First-principles data

We ran OFR2 on Sc2Te3 [R-3c] and found that its orientationally averaged effective hole mass (harmonic average) is 0.188 m0.
We ran r2SCAN on a neutral Sb vacancy defect in tetragonal Ni5Ga2Sb [I4/mmm, #139] (32-atom cell) and found that its mean outward NN displacement Δr around the defect is -0.046 Å and its largest atomic shift in the host crystal is 0.064 Å.
When monoclinic W5Mo4 [C2/m, #12] is calculated with PET-OMAD-S (machine-learned potential), the volume per atom is 15.5 Å³/atom.
When monoclinic CuAu2Te4 [C2/m, #12] is calculated with HISS, the density of electronic states g(E) within roughly 0.4 eV on either side of the Fermi level is 0.404 states/eV per atom.
When a neutral Pm interstitial in Pm2O3 [P-3m1] (30-atom cell) is calculated with HSE06 (remark: 4f levels left out), the computed largest energy gap near the Fermi level is 3.901 eV and the computed electronic gap between occupied and empty levels is 0.000 eV.
When tetragonal Y2Pd2Al [P4/mbm, #127] is calculated with r2SCAN, the density of electronic states g(E) within roughly 0.4 eV on either side of the Fermi level is 0.596 states/eV per atom.
We ran MS0 on a substitutional P impurity at the S site (next to 1 Ag, 1 Ge and 2 Rh) in orthorhombic AgRhGeS4 [Imma, #74] (1 in 16) (remark: doubtful: the moment doesn't fit the electron count, so bands are partly filled on this k-mesh) and found that its total spin magnetic moment of the cell is 0.564 μ_B and its maximum spin magnetic moment on a single atom is 0.085 μ_B.
We ran r2SCAN on a (10-11)-oriented surface of rhombohedral Co3Cu2 [R-3m, #166] (8.5 Å film) and found that its work function Φ is 4.53 eV.
When hexagonal La3AgAl3Ge2 [P-62m, #189] is calculated with r2SCAN, the lattice constant a is 7.365 Å, the lattice parameter c is 4.478 Å, the mass density is 5.927 g/cc, the mean distance to the closest neighbouring atom is 2.910 Å and the shortest nearest-neighbor distance is 2.795 Å.
We ran r2SCAN+rVV10 on the (110) surface of Y3Rh2In [P4/mmm] (9.5 Å film) (remark: doubtful) and found that its density of electronic states g(E) within roughly 0.2 eV on either side of the Fermi level is 0.709 states/eV per atom.
When tetragonal Cu3In [I4/mmm, #139] is calculated with r2SCAN, the lattice constant a is 3.845 Å and the lattice parameter c is 7.478 Å.
We ran SOGGA on L21 TiCu2Al and found that its density of electronic states g(E) within roughly 0.4 eV on either side of the Fermi level is 0.449 states/eV per atom.